DFT results

* η-Ti₃NiAl₂N, (211) facet, spin polarisation off: r2SCAN meta-GGA surface formation energy 2.38 J m-2
* orthorhombic Na₂PtS₂ (Cmc2₁, No. 36), (011) facet: r2SCAN+rVV10 (remark: may be polar) surface formation energy 0.66 J m-2
* rhombohedral Zr₄CN₃ (R3̄m, No. 166), (011̄8) facet: r2SCAN+rVV10 surface formation energy 1.90 J m-2
* NbBe (Pm-3m), (221) surface: r2SCAN+rVV10 surface formation energy 2.54 J m-2
* Y17GaIr6O36 (P1), (001) surface: r2SCAN meta-GGA (remark: may be polar) surface formation energy 1.31 J m-2
* Sc2RuAl3 (P63/mmc), (20-21) surface: DFT (PBEsol) surface formation energy 1.77 J m-2
* trigonal Cd₅Te₄Se (P3m1, No. 156), (101̄0) facet: r2SCAN meta-GGA surface formation energy 0.24 J m-2
* orthorhombic RbSnO(AsO₄) (Pna2₁, No. 33), (100) facet: r2SCAN meta-GGA (remark: may be polar) surface formation energy 0.96 J m-2
* τ-Co₂₁Al₂B₆, (111) facet: r2SCAN meta-GGA surface formation energy 2.36 J m-2
* fluorite-type cobalt disilicide, (111) facet, spin polarisation off: r2SCAN+rVV10 surface formation energy 1.91 J m-2
* half-Heusler MgPdSb, (111) facet: r2SCAN+rVV10 surface formation energy 1.08 J m-2
* hexagonal Y₃GeN₂ (P6₃/mmc, No. 194), (101̄1) facet: DFT-LDA surface formation energy 1.52 J m-2
* monoclinic CuSn₂Sb₃ (Cc, No. 9), (131̄) facet: r2SCAN+rVV10 surface formation energy 0.62 J m-2
* rhombohedral Mg₂RhCu₃ (R3̄m, No. 166), (112̄0) facet: r2SCAN meta-GGA surface formation energy 1.56 J m-2
* orthorhombic calcium stannate, (101) facet: r2SCAN meta-GGA surface formation energy 1.44 J m-2
* příbramite (copper antimony diselenide) (Pnma, No. 62), (015) facet: r2SCAN+rVV10 surface formation energy 0.40 J m-2
* tetragonal Zr₈C₄O (P4̄m2, No. 115), (100) facet: r2SCAN meta-GGA surface formation energy 1.68 J m-2
* tetragonal KSrBiWO₆ (P4₂/nnm, No. 134), (210) facet: r2SCAN meta-GGA surface formation energy 0.61 J m-2
* α-Zr₅Si₄, (102) facet: r2SCAN meta-GGA surface formation energy 2.03 J m-2
* tetragonal tetrapalladium sulfide (P4̄2₁c, No. 114), (210) facet: r2SCAN meta-GGA surface formation energy 1.23 J m-2
* Y3Se2 (Pnma), (001) surface: r2SCAN meta-GGA surface formation energy 0.71 J m-2
* monoclinic Cu₂HgSnSe₂S₂ (C2, No. 5), (111) facet: r2SCAN+rVV10 surface formation energy 0.54 J m-2
* tetragonal TiPt₂Cu (P4/mmm, No. 123), (212) facet: r2SCAN+rVV10 surface formation energy 2.00 J m-2
* Pr2HoSi2 (P4/mbm), (221) surface: r2SCAN meta-GGA surface formation energy 1.26 J m-2
* CaMg3(CO3)4 (R32), (01-12) surface: r2SCAN meta-GGA surface formation energy 0.79 J m-2
* hexagonal BaAuAs (P6₃/mmc, No. 194), (112̄3) facet: r2SCAN meta-GGA surface formation energy 0.67 J m-2
* orthorhombic TbAl₄ (Imma, No. 74), (121) facet: r2SCAN meta-GGA surface formation energy 1.12 J m-2
* orthorhombic NbNiB₃ (Cmcm, No. 63), (010) facet: r2SCAN meta-GGA surface formation energy 1.76 J m-2
* monoclinic LiSnSbSe₃ (P2₁/c, No. 14), (001) facet: r2SCAN+rVV10 surface formation energy 0.22 J m-2
* rhombohedral Ra₄SrHf₅O₁₅ (R3̄m, No. 166), (011̄5) facet: r2SCAN meta-GGA surface formation energy 1.18 J m-2
* rhombohedral cesium hexafluorouranate(V) (R3̄, No. 148), (0001) facet: r2SCAN+rVV10 surface formation energy 0.25 J m-2
* NiAs-type PtSn (P63/mmc), (20-21) surface: r2SCAN meta-GGA surface formation energy 1.18 J m-2